{"formula": "cubic Cs₂IrCl₆", "sg": "#225", "xc": "DFT-HSE06", "computed energy gap [eV]": 1.3}
{"formula": "orthorhombic SrCrPa₂O₈", "sg": "#65", "xc": "DFT-r2SCAN", "computed energy gap [eV]": 0.8}
{"formula": "Bi2MgS4", "sg": "Fd-3m", "xc": "DFT-HSE06", "computed energy gap [eV]": 2.3}
{"formula": "monoclinic C₁₂H₁₀CoKN₁₀", "sg": "#15", "xc": "r2SCAN+rVV10", "computed energy gap [eV]": 4.5}
{"formula": "tetragonal Ca₄SnS₅", "sg": "#139", "xc": "DFT-HSE06", "computed energy gap [eV]": 0.8}
{"formula": "monoclinic K₂NdErTe₄", "sg": "#10", "xc": "DFT-HSE06", "remark": "4f levels left out", "computed energy gap [eV]": 1.9}
{"formula": "cubic Cu₅ZnO₈", "sg": "#216", "xc": "DFT-HSE06", "computed energy gap [eV]": 2.1}
{"formula": "CaZnSn", "sg": "P63mc", "xc": "DFT-HSE06", "computed energy gap [eV]": 0.0}
{"formula": "PtTe2S6", "sg": "C2/m", "xc": "r2SCAN+rVV10", "computed energy gap [eV]": 0.7}
{"formula": "monoclinic Cs₃Cr₂SnCl₉", "sg": "#5", "xc": "DFT-HSE06", "computed energy gap [eV]": 2.1}
{"formula": "hexagonal Au₂Ga₂Sn", "sg": "#194", "xc": "DFT-HSE06", "computed energy gap [eV]": 0.0}
{"formula": "monoclinic K₆IBr₃Cl₂", "sg": "#12", "xc": "DFT-HSE06", "computed energy gap [eV]": 5.4}
{"formula": "orthorhombic K₂CuVS₄", "sg": "#70", "xc": "DFT-HSE06", "computed energy gap [eV]": 2.3}
{"formula": "trigonal CsMnInCl₆", "sg": "#149", "xc": "DFT-HSE06", "computed energy gap [eV]": 4.2}
{"formula": "trigonal Rb₃ScV₂O₈", "sg": "#164", "xc": "DFT-HSE06", "computed energy gap [eV]": 4.7}
{"formula": "orthorhombic Fr₂Pt₃Te₄", "sg": "#69", "xc": "r2SCAN+rVV10", "computed energy gap [eV]": 1.2}
{"formula": "monoclinic ordered NaMg₀.₅Cd₀.₅F₃", "sg": "#14", "xc": "DFT-HSE06", "computed energy gap [eV]": 7.1}
{"formula": "orthorhombic Cu₂MgSnSe₄", "sg": "#31", "xc": "DFT-r2SCAN", "computed energy gap [eV]": 0.3}
{"formula": "stannite Ag₂CdSnS₄", "xc": "DFT-HSE06", "computed energy gap [eV]": 1.3}
{"formula": "cubic Ba₂TaWO₆", "sg": "#225", "xc": "r2SCAN+U", "computed energy gap [eV]": 1.3}
{"formula": "tetragonal CsPaV₂O₇", "sg": "#123", "xc": "DFT-HSE06", "computed energy gap [eV]": 2.2}
{"formula": "Na3UNp2N6", "sg": "C2/m", "xc": "DFT-HSE06", "computed energy gap [eV]": 0.5}
{"formula": "Rb3Ag2CoCl9", "sg": "P-3m1", "xc": "DFT-HSE06", "computed energy gap [eV]": 0.0}
{"formula": "rhombohedral K₂Np₃TiO₁₂", "sg": "#166", "xc": "DFT-HSE06", "computed energy gap [eV]": 3.4}